{"compound": "missing O atom near the interface of an Al₂O₃ film on Al₀.₂₅Ga₀.₇₅N(0001)", "system": "3.9 Å into amorphous Al₂O₃ from interface 2 (N face, (0001̄), of Al₀.₂₅Ga₀.₇₅N), site bonded to 4 Al", "method": "DFT-HSE06", "remark": "one site in one model; a metastable level; the glass itself may hold the carrier; this method missed its lab check", "transition level above valence band of Al0.25Ga0.75N (+1/0) [eV]": 3.32, "transition level below conduction band of Al0.25Ga0.75N (+1/0) [eV]": 0.40, "transition level above valence band of amorphous Al2O3 (+1/0) [eV]": 4.04, "transition level below conduction band of amorphous Al2O3 (+1/0) [eV]": 1.40}
{"compound": "an N vacancy near the interface of Si3N4 on the polar faces of Al0.25Ga0.75N", "system": "5.3 Å into the amorphous Si3N4 from interface 2, the N face, (000-1), of Al0.25Ga0.75N against Si3N4, at a site bonded to 3 Si", "method": "TASK", "remark": "one site in one model; a metastable level in HSE06; includes a wider rearrangement of the stack; the same calculation in HSE06 missed its lab check", "transition level above valence band of Al0.25Ga0.75N (+2/+1) [eV]": 1.48}